Simulation summary

[r2SCAN+rVV10] freestanding (001)-oriented Hf0.5Zr0.5O2 thin film 6 cation layers thick, cut from the ferroelectric orthorhombic Pca2_1 phase, [001] polar axis, alternating Hf/Zr cation planes, F⁻ adsorption on the positive face and F-for-O substitution on the negative face, 3 of each per 53 Å² (1×2) cell (remark: not checked against measurements; it may have no barrier to the lower form; only metastable): mean bond length of F bound to 2 cations (at the polarization's positive face) = 2.17 Å, mean Bader charge of F bound to 2 cations (at the polarization's positive face) = -0.77 e, mean bond length of O bound to 2 cations (at the polarization's positive face) = 1.97 Å, mean Bader charge of O bound to 2 cations (at the polarization's positive face) = -1.25 e, mean bond length of O bound to 3 cations (at the polarization's positive face) = 2.07 Å, mean Bader charge of O bound to 3 cations (at the polarization's positive face) = -1.29 e
[r2SCAN+rVV10] freestanding (001)-oriented ZrO2 thin film 6 cation layers thick, cut from the ferroelectric orthorhombic Pca2_1 phase, polarization along c, 1 F⁻ adsorbed on the positive surface and 1 H⁺ on the negative surface per 27 Å² cell (remark: not checked against measurements): mean bond length of F bound to 2 cations (at the polarization's positive face) = 2.25 Å, mean Bader charge of F bound to 2 cations (at the polarization's positive face) = -0.79 e, mean bond length of O bound to 2 cations (at the polarization's positive face) = 2.02 Å, mean Bader charge of O bound to 2 cations (at the polarization's positive face) = -1.29 e, mean bond length of O bound to 3 cations (at the polarization's positive face) = 2.17 Å, mean Bader charge of O bound to 3 cations (at the polarization's positive face) = -1.26 e
[r2SCAN+rVV10] freestanding (001)-oriented HfO2 thin film 6 cation layers thick, cut from the ferroelectric orthorhombic Pca2_1 phase, c as polar axis, both surfaces F-substituted, each with 1 × (2 F for one O) per 26 Å², P+ and P− faces as cut (remark: not checked against measurements; the film left that phase as it relaxed, and what it became depends on the search): mean bond length of F bound to 2 cations (at the polarization's positive face) = 2.08 Å, mean Bader charge of F bound to 2 cations (at the polarization's positive face) = -0.74 e, mean bond length of O bound to 2 cations (at the polarization's positive face) = 1.95 Å, mean Bader charge of O bound to 2 cations (at the polarization's positive face) = -1.18 e, mean bond length of O bound to 3 cations (at the polarization's positive face) = 2.13 Å, mean Bader charge of O bound to 3 cations (at the polarization's positive face) = -1.33 e